Simulation summary

PbReO₄Cl in Pmn2₁ by r2SCAN+rVV10 -> theoretical least direct gap 3.71 eV
GaP by Boltzmann equation in r2SCAN -> share of the lattice thermal conductivity that is tunnelling between modes at 300 K by the Boltzmann equation in r2SCAN 0.40 %, ratio of the best direction's lattice thermal conductivity to the worst's at 300 K by the Boltzmann equation in r2SCAN 1.00, lattice thermal conductivity in its worst direction at 300 K by the Boltzmann equation in r2SCAN 102.30 W/(m K), mean width of the phonons, as a share of their frequency, at 300 K by the Boltzmann equation in r2SCAN 0.59 %, mean lattice thermal conductivity in r2SCAN at 300 K 102.3 W/(m K); vs experiment: thermal conductivity = 75.2 W/(m K) (300 K)